Relaxed structures from a DFT study of these cases:
- a Si dangling bond (backed by three O) with added O near the interface of SiO2 on Si0.75Ge0.25(110) strained to Si
- a Si dangling bond (backed by three O) near the interface of SiO2 on Si0.75Ge0.25(110) strained to Si

They can include metastable forms and reference structures, such as a clean host or a free molecule. Learned potentials proposed many of the starting structures, and made any amorphous part.

A periodic cell (Ge24H5O74Si128, charge -1), relaxed in HSE06:
231
Lattice="10.8886 0 0 0 11.5491 0 -0.1192 0.8476 31.2664" pbc="T T T"
Si 1.502 0.324 0.647
Si 1.507 4.088 0.551
Si 7.958 6.093 0.637
Si 1.455 7.901 0.64
Si 7.931 2.166 0.664
Si 2.851 6.034 0.685
Si 2.722 9.879 0.718
Si 2.904 2.203 0.795
Si 6.687 4.142 0.849
Si 6.698 8.046 0.834
Si 8.062 9.949 0.774
Si 6.622 0.224 0.869
Si -0.004 0.302 2.517
Si 9.491 2.203 2.478
Si 0.011 4.122 2.457
Si 9.489 6.027 2.468
Ge 0.012 7.953 2.568
Si 9.529 9.925 2.599
Si 4.019 6.057 2.72
Si 3.982 9.909 2.705
Si 5.341 0.251 2.798
Si 4.052 2.19 2.804
Ge 5.403 4.136 2.822
Ge 5.392 8.002 2.797
Si 1.23 0.271 4.547
Si 8.154 2.196 4.474
Si 1.279 4.167 4.487
Si 8.2 6.048 4.495
Si 6.781 0.29 4.623
Ge 2.605 2.203 4.649
Si 2.663 6.052 4.608
Si 1.292 7.946 4.611
Ge 2.639 9.904 4.645
Ge 8.184 9.906 4.591
Si 6.857 4.136 4.669
Si 6.822 7.948 4.673
Si 10.847 0.246 6.511
Ge 9.462 2.172 6.482
Ge -0.024 4.155 6.492
Si 4.079 6.046 6.503
Si 9.494 6.094 6.463
Si 10.859 7.984 6.549
Si 5.457 0.259 6.562
Ge 4.073 2.21 6.591
Si 5.468 4.149 6.558
Si 5.432 7.974 6.57
Si 4.081 9.9 6.565
Si 9.508 9.891 6.574
Ge 8.12 6.066 8.418
Ge 1.344 0.269 8.469
Si 6.79 0.267 8.487
Si 2.7 2.224 8.531
Si 8.122 2.192 8.467
Si 1.333 4.109 8.476
Si 6.771 4.104 8.492
Ge 2.716 6.054 8.47
Si 1.335 8.001 8.472
Si 6.745 8.011 8.522
Si 2.739 9.875 8.5
Si 8.144 9.9 8.491
Si 9.488 2.189 10.388
Si -0.012 4.086 10.403
Si 4.076 6.09 10.425
Ge 9.544 6.065 10.39
Si 0.019 8.025 10.425
Si 9.512 9.902 10.405
Si -0.036 11.822 10.433
Ge 5.404 11.816 10.44
Si 4.008 2.204 10.462
Ge 5.415 4.127 10.457
Si 5.43 7.99 10.477
Si 4.034 9.862 10.467
Si 8.134 2.194 12.313
Si 1.319 4.103 12.343
Ge 2.676 6.07 12.346
Si 2.677 2.188 12.388
Si 6.785 4.095 12.407
Ge 8.138 6.056 12.377
Si 1.306 8.026 12.4
Si 6.744 7.995 12.432
Si 2.709 9.902 12.413
Ge 8.165 9.901 12.381
Si 1.345 11.805 12.35
Si 6.777 11.837 12.394
Ge 9.525 2.219 14.242
Si 4.059 2.173 14.289
Si 5.427 4.073 14.32
Si 0.013 4.156 14.287
Ge 4.104 6.071 14.323
Si 9.536 6.068 14.298
Si -0.023 7.984 14.348
Ge 0.022 11.78 14.341
Si 5.419 11.827 14.31
Si 5.432 8.04 14.393
Si 4.033 9.922 14.382
Si 9.487 9.865 14.371
Si 1.465 4.101 16.14
Si 2.787 2.171 16.246
Ge 8.078 6.058 16.181
Si 6.756 11.827 16.237
Ge 8.205 2.193 16.259
Si 6.743 4.091 16.251
Si 2.732 6.038 16.255
Si 8.081 9.912 16.256
Si 1.367 11.852 16.324
Ge 1.306 7.976 16.361
Si 6.693 8.024 16.391
Si 2.719 9.924 16.372
Si 9.52 5.939 18.036
Si 0.198 4.199 18.057
Si 4.124 2.18 18.194
Si 9.678 2.33 18.165
Si 5.451 4.107 18.222
Si 4.042 5.987 18.19
Si 10.654 7.977 18.243
Si 9.417 9.986 18.165
Si -0.017 11.818 18.248
Si 5.461 11.797 18.198
Si 5.29 7.943 18.377
Si 4.009 9.977 18.379
O 8.597 5.498 19.327
H 3.196 2.172 19.361
O 8.639 2.757 19.364
O 1.054 4.339 19.469
O 3.101 5.983 19.532
O 6.456 11.745 19.497
O 6.398 4.099 19.571
O 8.557 10.155 19.555
O 0.871 11.589 19.609
O 3.133 10.289 19.745
O 6.082 7.658 19.803
Si 7.973 4.126 19.927
Si 1.922 5.335 20.417
Si 0.282 7.921 20.523
Si 7.438 10.894 20.461
Si 1.779 10.655 20.577
O 1.02 6.546 20.98
O 1.089 9.25 20.961
H 9.856 7.955 21.185
O 6.654 9.719 21.235
Si 6.131 8.197 21.332
O 8.295 4.136 21.475
O 8.068 11.939 21.503
O 2.527 4.519 21.649
O 4.664 8.223 22.022
O 1.951 11.451 21.952
O 7.037 7.23 22.273
O 3.05 2.102 22.537
O 4.955 3.928 22.561
Si 3.36 3.673 22.724
Si 7.682 0.799 23.04
O 6.599 1.985 23.038
Si 8.723 4.582 22.95
O 9.19 6.138 23.026
Si 2.074 0.976 23.159
O 9.947 3.677 23.449
Si 8.115 7.264 23.508
O 0.693 1.664 23.638
Si 6.077 3.385 23.624
Si 4.49 8.339 23.635
O 8.46 8.835 23.71
O 7.025 11.052 23.665
O 9.034 1.226 23.783
O 7.357 4.363 23.796
O 3.284 9.329 23.993
Si 10.192 2.253 24.19
O 2.92 4.041 24.242
O 4.078 6.875 24.214
O 5.885 8.843 24.273
Si 7.265 9.698 24.467
O 2.712 11.806 24.456
H 0.448 9.228 24.91
O 0.868 10.085 24.859
O 5.326 3.35 25.05
Si 2.465 10.298 24.998
O 7.822 6.804 25.055
Si 3.87 3.81 25.548
Si 3.57 6.71 25.748
O 10.128 2.524 25.79
O 1.97 6.994 25.848
O 7.615 9.956 25.996
O 10.275 7.141 26.151
O 6.453 0.844 26.259
O 9.074 4.867 26.341
O 3.925 5.239 26.308
Si 8.801 6.455 26.295
O 3.222 2.7 26.502
O 2.96 10.059 26.521
O 4.349 7.82 26.593
Si 0.793 7.062 26.948
Si 6.724 11.044 26.923
Si 9.48 3.429 26.962
Si 4.133 9.258 27.312
O 5.436 10.12 27.341
O 8.127 7.017 27.648
O 8.18 2.82 27.693
O 1.412 1.317 27.835
Si 2.68 2.301 27.948
O 0.918 5.814 27.94
O 0.971 8.353 27.886
O 10.536 3.611 28.181
O 7.495 11.03 28.393
O 9.906 12.082 28.578
O 2.214 3.654 28.723
O 9.669 9.492 28.725
O 3.776 1.527 28.849
Si 0.832 4.482 28.82
O 3.81 8.819 28.857
Si 7.493 3.361 29.035
O 7.427 4.961 29.01
Si 7.433 6.555 29.016
Si 0.566 12.145 28.994
O 5.92 7.12 29.122
Si 0.332 9.223 29.066
Si 8.907 10.891 29.054
O 5.966 2.891 29.172
O 1.121 10.634 29.18
Si 4.819 2.085 29.934
Si 4.752 7.969 29.854
O 8.319 7.018 30.312
O 0.69 1.349 30.428
O 8.344 2.92 30.364
O 0.572 4.853 30.379
O 0.463 8.53 30.527
O 3.792 6.955 30.689
O 8.83 10.952 30.679
O 5.5 0.919 30.824
O 3.997 3.053 30.946
O 5.485 8.986 30.877
H 3.562 10.753 30.859
H 5.576 5.025 31.018

A periodic cell (Ge24H5O74Si128, net moment 1 μB), relaxed in HSE06:
231
Lattice="10.8886 0 0 0 11.5491 0 -0.1192 0.8476 31.2664" pbc="T T T"
Si 1.512 4.103 0.553
Si 7.967 6.093 0.639
Si 1.503 0.331 0.651
Si 7.935 2.178 0.666
Si 2.861 6.05 0.681
Si 1.461 7.911 0.665
Si 2.728 9.888 0.731
Si 2.904 2.213 0.796
Si 8.059 9.955 0.817
Si 6.625 0.237 0.877
Si 6.685 4.151 0.854
Si 6.709 8.047 0.852
Si 0.002 0.313 2.521
Si 9.497 2.214 2.478
Si 0.019 4.132 2.461
Si 9.493 6.032 2.473
Ge 0.012 7.959 2.582
Si 9.54 9.935 2.621
Si 4.023 6.059 2.718
Si 3.988 9.915 2.714
Si 5.341 0.26 2.802
Si 4.049 2.195 2.806
Ge 5.404 4.139 2.827
Ge 5.392 8.004 2.804
Si 8.158 2.202 4.476
Si 1.282 4.171 4.493
Si 8.202 6.051 4.5
Si 1.234 0.278 4.552
Si 6.784 0.298 4.627
Si 2.665 6.056 4.608
Si 1.296 7.95 4.621
Ge 8.184 9.912 4.604
Ge 2.607 2.209 4.656
Si 6.859 4.139 4.673
Si 6.825 7.951 4.678
Ge 2.641 9.91 4.651
Si 10.848 0.249 6.515
Ge 9.464 2.175 6.486
Ge -0.023 4.158 6.498
Si 4.081 6.049 6.505
Si 9.495 6.096 6.468
Si 5.458 0.263 6.567
Ge 4.076 2.214 6.597
Si 5.469 4.152 6.562
Si 5.433 7.977 6.574
Si 10.86 7.986 6.556
Si 4.083 9.904 6.571
Si 9.51 9.895 6.583
Ge 8.12 6.067 8.424
Ge 1.345 0.27 8.473
Si 6.79 0.269 8.493
Si 2.7 2.225 8.535
Si 8.122 2.193 8.471
Si 1.333 4.111 8.482
Si 6.772 4.106 8.496
Ge 2.715 6.055 8.472
Si 1.336 8.002 8.478
Si 6.746 8.012 8.526
Si 2.738 9.876 8.504
Si 8.143 9.902 8.498
Si 9.487 2.189 10.391
Si -0.013 4.086 10.408
Si 4.075 6.09 10.428
Ge 9.544 6.065 10.397
Si 0.017 8.025 10.43
Si 9.511 9.902 10.411
Si -0.037 11.822 10.436
Ge 5.402 11.816 10.446
Si 4.008 2.204 10.467
Ge 5.413 4.127 10.459
Si 5.428 7.99 10.478
Si 4.034 9.862 10.47
Si 8.131 2.193 12.316
Si 1.318 4.101 12.347
Ge 2.673 6.067 12.349
Si 2.675 2.187 12.392
Si 6.781 4.093 12.41
Ge 8.134 6.054 12.383
Si 1.305 8.024 12.404
Si 6.742 7.993 12.433
Si 2.707 9.901 12.415
Ge 8.161 9.9 12.385
Si 1.344 11.804 12.353
Si 6.775 11.836 12.401
Ge 9.523 2.216 14.243
Si 4.055 2.169 14.296
Si 5.422 4.069 14.323
Si 0.01 4.153 14.292
Ge 4.1 6.067 14.326
Si 9.532 6.064 14.304
Ge 0.017 11.778 14.342
Si 5.417 11.825 14.32
Si -0.028 7.981 14.35
Si 5.426 8.036 14.39
Si 4.031 9.92 14.384
Si 9.484 9.863 14.374
Si 1.461 4.096 16.146
Ge 8.075 6.054 16.189
Si 6.755 11.825 16.249
Si 2.78 2.164 16.252
Ge 8.203 2.191 16.26
Si 6.742 4.087 16.251
Si 2.727 6.033 16.26
Si 8.077 9.908 16.258
Si 1.357 11.846 16.326
Ge 1.302 7.97 16.361
Si 6.69 8.02 16.384
Si 2.709 9.92 16.368
Si 9.516 5.933 18.046
Si 0.194 4.194 18.062
Si 4.118 2.175 18.199
Si 9.674 2.324 18.165
Si 5.448 4.1 18.218
Si 4.039 5.98 18.193
Si 10.653 7.973 18.246
Si 9.406 9.974 18.169
Si -0.03 11.81 18.249
Si 5.452 11.79 18.206
Si 5.283 7.942 18.358
Si 3.998 9.972 18.37
O 8.604 5.488 19.349
H 3.196 2.171 19.371
O 8.637 2.741 19.374
O 1.047 4.34 19.479
O 3.114 5.968 19.549
O 6.423 11.718 19.532
O 6.394 4.092 19.573
O 8.53 10.124 19.561
O 0.857 11.588 19.616
O 3.124 10.279 19.745
O 6.094 7.674 19.787
Si 7.969 4.113 19.923
Si 1.919 5.335 20.42
Si 0.285 7.923 20.522
Si 7.419 10.86 20.466
Si 1.772 10.653 20.571
O 1.029 6.553 20.991
O 1.08 9.256 20.982
H 9.86 7.952 21.188
Si 6.115 8.179 21.316
O 6.653 9.702 21.296
O 8.271 4.107 21.482
O 8.059 11.891 21.527
O 2.508 4.514 21.665
O 1.956 11.462 21.945
O 4.638 8.203 21.993
O 6.997 7.202 22.28
O 3.077 2.103 22.574
O 4.953 3.956 22.569
Si 3.356 3.685 22.731
Si 8.724 4.58 22.935
Si 7.695 0.819 23.028
O 6.603 1.996 23.043
O 9.189 6.138 22.999
Si 2.077 0.977 23.152
O 9.957 3.695 23.451
Si 8.11 7.251 23.474
O 0.704 1.676 23.645
Si 6.081 3.408 23.609
Si 4.454 8.327 23.596
O 8.433 8.843 23.64
O 9.04 1.249 23.777
O 7.365 4.373 23.807
O 7.021 11.136 23.795
O 3.237 9.296 23.969
Si 10.205 2.273 24.186
O 4.096 6.867 24.212
O 5.84 8.886 24.233
O 2.933 4.056 24.258
Si 7.244 9.676 24.394
O 2.693 11.781 24.455
H 0.424 9.183 24.782
O 0.817 10.053 24.833
O 5.337 3.306 25.047
O 7.844 6.839 25.04
Si 2.412 10.27 24.963
Si 3.887 3.811 25.552
Si 3.596 6.706 25.747
O 10.117 2.532 25.79
O 1.999 6.987 25.862
O 7.608 9.866 25.958
O 10.291 7.148 26.14
O 9.067 4.878 26.344
O 3.977 5.242 26.309
Si 8.812 6.471 26.288
O 6.743 0.829 26.359
O 3.253 2.697 26.515
O 2.902 10.033 26.494
O 4.376 7.841 26.578
Si 0.805 7.053 26.946
Si 9.474 3.441 26.963
Si 6.809 10.845 26.971
O 5.348 10.253 27.176
Si 4.094 9.271 27.274
O 8.133 7.04 27.636
O 8.159 2.812 27.674
O 1.406 1.32 27.824
O 0.904 5.792 27.919
O 0.991 8.333 27.899
Si 2.675 2.303 27.954
O 10.512 3.608 28.196
O 7.515 10.959 28.404
O 9.898 12.067 28.58
O 2.2 3.652 28.718
O 9.682 9.47 28.736
O 3.776 1.523 28.846
Si 0.817 4.479 28.828
O 3.88 8.897 28.836
Si 7.479 3.375 29.029
O 7.406 4.97 28.958
Si 7.435 6.565 29.006
Si 0.57 12.144 28.991
O 5.957 2.873 29.126
O 5.927 7.153 29.093
Si 0.355 9.208 29.077
Si 8.948 10.864 29.102
O 1.123 10.63 29.153
Si 4.816 2.091 29.938
Si 4.774 8 29.853
O 8.329 2.937 30.349
O 8.318 7.009 30.303
O 0.689 1.341 30.421
O 0.568 4.864 30.379
O 0.477 8.538 30.538
O 3.781 7.005 30.659
O 8.817 10.947 30.699
O 5.52 0.929 30.81
O 3.997 3.064 30.936
O 5.522 9.009 30.866
H 3.559 10.756 30.863
H 5.587 5.036 31.008

A periodic cell (Ge24H5O74Si128, charge +1), relaxed in HSE06:
231
Lattice="10.8886 0 0 0 11.5491 0 -0.1192 0.8476 31.2664" pbc="T T T"
Si 1.505 4.082 0.531
Si 1.502 0.319 0.623
Si 7.937 2.157 0.642
Si 7.961 6.088 0.623
Si 1.46 7.895 0.625
Si 2.859 6.021 0.675
Si 2.728 9.87 0.697
Si 2.91 2.195 0.776
Si 6.687 4.139 0.831
Si 6.693 8.047 0.821
Si 8.067 9.945 0.763
Si 6.617 0.223 0.854
Si 0.016 4.112 2.441
Si 0.004 0.292 2.501
Si 9.49 2.201 2.462
Si 9.488 6.027 2.458
Ge 0.018 7.944 2.556
Si 9.527 9.925 2.592
Si 4.021 6.055 2.712
Si 3.975 9.909 2.691
Si 5.343 0.24 2.79
Si 4.047 2.191 2.792
Ge 5.415 4.122 2.81
Ge 5.398 7.991 2.793
Si 1.228 0.272 4.532
Si 8.159 2.184 4.456
Si 1.276 4.169 4.47
Si 8.206 6.038 4.482
Si 6.777 0.291 4.616
Ge 2.612 2.19 4.645
Si 2.67 6.041 4.599
Si 1.288 7.946 4.6
Ge 2.648 9.889 4.641
Ge 8.191 9.895 4.585
Si 6.856 4.137 4.666
Si 6.819 7.95 4.673
Si 10.854 0.229 6.504
Ge 9.459 2.173 6.47
Ge -0.017 4.139 6.482
Si 4.074 6.047 6.502
Si 9.492 6.096 6.454
Si -0.022 7.971 6.545
Si 5.461 0.248 6.56
Ge 4.071 2.211 6.588
Si 5.471 4.139 6.554
Si 5.436 7.962 6.573
Si 4.077 9.902 6.567
Si 9.505 9.891 6.571
Ge 8.13 6.052 8.414
Ge 1.336 0.273 8.47
Si 6.787 0.269 8.487
Si 2.705 2.213 8.532
Si 8.131 2.18 8.464
Si 1.327 4.113 8.475
Si 6.77 4.105 8.49
Ge 2.719 6.044 8.47
Si 1.329 8.003 8.478
Si 6.744 8.013 8.526
Si 2.739 9.865 8.503
Si 8.151 9.89 8.494
Si 9.484 2.19 10.391
Si -0.009 4.076 10.406
Si 4.072 6.093 10.429
Ge 9.54 6.067 10.397
Si 0.02 8.015 10.434
Si 9.507 9.905 10.416
Si -0.033 11.812 10.442
Ge 5.409 11.806 10.446
Si 4.005 2.207 10.468
Ge 5.421 4.116 10.459
Si 5.434 7.981 10.482
Si 4.026 9.867 10.474
Si 8.136 2.188 12.319
Si 1.317 4.105 12.348
Si 2.68 2.181 12.397
Si 6.779 4.099 12.417
Ge 2.682 6.06 12.354
Ge 8.137 6.05 12.382
Si 1.305 8.027 12.411
Si 6.74 8 12.442
Si 2.71 9.895 12.427
Ge 8.164 9.896 12.392
Si 1.34 11.809 12.361
Si 6.771 11.843 12.405
Si 4.054 2.175 14.303
Ge 9.518 2.224 14.251
Si 5.426 4.066 14.333
Si 0.013 4.152 14.294
Ge 4.101 6.072 14.336
Si 9.531 6.07 14.306
Si 5.418 11.821 14.325
Si -0.021 7.979 14.358
Si 5.433 8.034 14.404
Si 4.029 9.922 14.396
Si 9.484 9.869 14.384
Ge 0.021 11.777 14.355
Si 1.46 4.103 16.149
Ge 8.075 6.055 16.186
Si 6.753 11.829 16.249
Si 2.785 2.17 16.262
Ge 8.204 2.19 16.271
Si 6.737 4.093 16.265
Si 2.729 6.036 16.265
Si 8.081 9.909 16.267
Si 1.362 11.854 16.337
Ge 1.3 7.979 16.377
Si 6.69 8.026 16.403
Si 2.716 9.923 16.383
Si 9.516 5.943 18.044
Si 0.194 4.199 18.071
Si 4.119 2.18 18.211
Si 9.674 2.332 18.181
Si 5.445 4.107 18.242
Si 4.036 5.991 18.205
Si 9.415 9.983 18.18
Si 5.459 11.797 18.212
Si 10.653 7.975 18.258
Si -0.022 11.816 18.265
Si 5.288 7.944 18.39
Si 4.006 9.978 18.392
O 8.581 5.502 19.319
H 3.183 2.164 19.371
O 8.624 2.761 19.363
O 1.054 4.343 19.472
O 3.087 5.994 19.535
O 6.461 11.746 19.501
O 6.391 4.103 19.585
O 8.545 10.142 19.558
O 0.872 11.589 19.615
O 3.127 10.287 19.749
O 6.085 7.668 19.806
Si 7.968 4.132 19.939
Si 1.918 5.337 20.431
Si 0.278 7.922 20.546
Si 7.436 10.891 20.472
Si 1.779 10.656 20.592
O 1.011 6.545 20.993
O 1.085 9.253 20.97
H 9.844 7.96 21.19
O 6.644 9.726 21.248
Si 6.123 8.202 21.341
O 8.313 4.148 21.477
O 8.08 11.936 21.503
O 2.531 4.515 21.648
O 4.652 8.227 22.016
O 1.959 11.458 21.957
O 7.029 7.235 22.279
O 3.074 2.102 22.541
O 4.964 3.945 22.557
Si 3.372 3.676 22.726
Si 7.697 0.818 23.033
O 6.618 2.006 23.024
Si 8.735 4.599 22.955
O 9.194 6.159 23.026
Si 2.088 0.984 23.164
O 9.962 3.698 23.453
Si 8.111 7.276 23.51
O 0.71 1.682 23.633
Si 6.089 3.402 23.615
Si 4.475 8.345 23.63
O 8.445 8.851 23.708
O 7.027 11.089 23.69
O 9.049 1.242 23.774
O 7.367 4.38 23.795
O 3.256 9.317 23.99
Si 10.209 2.268 24.182
O 2.931 4.045 24.243
O 4.092 6.875 24.213
O 5.864 8.875 24.264
Si 7.251 9.714 24.458
O 2.716 11.805 24.462
H 0.432 9.236 24.866
O 0.849 10.096 24.867
O 5.339 3.342 25.043
Si 2.447 10.297 24.994
O 7.82 6.819 25.056
Si 3.885 3.81 25.544
Si 3.58 6.703 25.743
O 10.138 2.528 25.785
O 1.979 6.982 25.841
O 7.589 9.963 25.997
O 10.279 7.145 26.144
O 6.443 0.848 26.335
O 9.076 4.872 26.337
O 3.944 5.237 26.308
Si 8.806 6.461 26.286
O 3.238 2.698 26.501
O 2.948 10.057 26.519
O 4.349 7.819 26.595
Si 9.484 3.434 26.949
Si 0.799 7.058 26.933
Si 6.715 11.011 26.958
Si 4.111 9.252 27.31
O 5.411 10.124 27.364
O 8.133 7.019 27.644
O 8.179 2.822 27.676
O 1.415 1.312 27.823
Si 2.68 2.299 27.937
O 0.917 5.812 27.935
O 0.982 8.348 27.876
O 10.53 3.607 28.18
O 7.493 11.002 28.416
O 9.906 12.07 28.567
O 2.211 3.645 28.724
O 9.674 9.477 28.735
O 3.77 1.522 28.849
Si 0.831 4.478 28.805
O 3.794 8.81 28.86
Si 7.498 3.361 29.019
O 7.432 4.961 29.025
Si 7.436 6.556 29.004
Si 0.568 12.137 28.975
O 5.922 7.118 29.118
Si 0.343 9.212 29.054
Si 8.918 10.878 29.054
O 5.973 2.885 29.167
O 1.123 10.627 29.184
Si 4.749 7.961 29.84
Si 4.822 2.079 29.919
O 8.317 7.029 30.307
O 0.686 1.342 30.415
O 8.35 2.913 30.351
O 0.569 4.848 30.371
O 0.477 8.513 30.517
O 3.799 6.943 30.688
O 8.844 10.956 30.684
O 5.498 0.91 30.815
H 3.579 10.755 30.849
O 4.013 3.049 30.946
O 5.477 8.978 30.876
H 5.567 5.014 31.01
